Simulation summary

Crystal & Space group & Theory & Mean interatomic distance between mercury and its 2 nearest neighbouring atoms [Å] & Mean interatomic distance between zinc and its 2 nearest neighbouring atoms [Å] \\
\hline
ZnHgB$_4$C$_2$Si$_2$ & No. 6 & PBEsol & 2.185 & 1.985 \\